formula, symmetry, theory, total magnetic moment per atom [μB per atom]
CdBeSi₂P₄, "I4̄, no. 82", r²SCAN, 0.0
Sn₃TiO₈, "Cmmm, no. 65", r²SCAN, 0.0
Al₄Ta₂C₅, "R3̄m, no. 166", r²SCAN+rVV10, 0.0
thallium tungstate (Tl₂WO₄), "C2, no. 5", r²SCAN+rVV10, 0.0
Bi₂Mg₂Yb, "P3̄m1, no. 164", r²SCAN+rVV10, 0.0
GaY₂As, "Cmcm, no. 63", r²SCAN, 0.0
Au₂Pd₃Ba, "P6/mmm, no. 191", r²SCAN, 0.0
NiAs-type rhodium monotelluride, -, r²SCAN+rVV10, 0.0